* extra F atom at an interstitial site near the amorphous Al2O3/amorphous InGaZnO4 interface, 6.3 Å past interface 2 into the amorphous InGaZnO4, for q = +1 bound to 2 In, for q = -1 bound to 2 In + 1 Zn: TASK (remark: one site in one model; shallow levels aren't counted; includes a wider rearrangement of the stack; the defect moves or rebonds away from this site; its depth differs with its charge) stable charge state at the VBM of amorphous InGaZnO4 1 e, q at EF = E_CBM of amorphous InGaZnO4 -1 e
* an O vacancy with added S near the interface of amorphous HfO2 on amorphous InGaZnO4, 0.8 Å into the amorphous InGaZnO4 from interface 1: DFT (r2SCAN) (remark: one site in one model; shallow levels aren't counted; the passivant doesn't stay bonded at the defect; includes a wider rearrangement of the stack; a more oxidized form may be more stable) stable charge state at the VBM of amorphous InGaZnO4 6 e
* Ga_Si near the a-SiO2/a-InGaZnO4 interface, interface 1, depth 5.7 Å into a-SiO2, 4 oxygen neighbors: hybrid DFT (HSE06) (remark: one site in one model; shallow levels aren't counted) stable charge state at the VBM of amorphous InGaZnO4 1 e, q at EF = E_CBM of amorphous InGaZnO4 -1 e